Au3 Ta1 (Pmmn)
functional: PET-OMat-S (machine-learned potential)
formation energy: 0.0 eV/atom

Mo1 Nb1 Pt1 Ru1 (F-43m)
functional: hybrid DFT (HSE06)
remark: doubtful: it includes the strain energy of another functional's geometry
formation energy: 0.0 eV/atom